Crystal; Case; Functional; Remark; Result
step in which adsorbed CH2C and adsorbed O react to give adsorbed CHC and adsorbed OH on Ru(0001); -; optB88-vdW//rev-vdW-DF2; not checked against measurements; reaction energy (each species adsorbed separately) 0.73 eV
SiH(ads) → H(ads) + Si(ads) on Mo(110) at 10.7 nm⁻² O precoverage; slab area 1.12 × 10⁻¹⁴ cm² per cell; RPBE//rev-vdW-DF2; "not checked against measurements; the layer rearranges into a lower form than its reference; the layer has a lower arrangement that the search missed"; reaction energy (each species adsorbed separately) 0.24 eV
α-cristobalite SiO2 cut along the (101) plane and hydroxylated to 4.9 Q³ Si–OH groups per nm²; "etch step (*O)SnF3 + HF(g) + H2O(g) → *OH + H2O(g) + SnF4(g) (HF breaking the last Sn-O back bond, with H2O as the proton's relay; once the site has reacted with 2 HF; Sn in place of the reacting Si atom; the site also has a dative bond to *OH), simulation box with 1.63 nm² in-plane area"; rev-vdW-DF2//r²SCAN+rVV10; not checked against measurements; reaction energy (from the separated reactants to the separated products, at the best site found) 0.73 eV